Computed values

Q: What does r2SCAN give for Ta$_{4}$W$_{3}$Mn [P4/mmm] (remark: metallic, and in good metals electrons carry most of the heat)?
A: The ratio of bulk modulus to shear modulus is 2.80, the P-wave velocity V$_{P}$ is 4.70 km s⁻¹, the shear-wave speed c$_{s}$ is 2.31 km s⁻¹, the Debye sound velocity v$_{D}$ is 2.60 km s⁻¹, the Debye temperature θ$_{D}$ is 305 K and the minimum phonon thermal conductivity is 0.81 W/mK.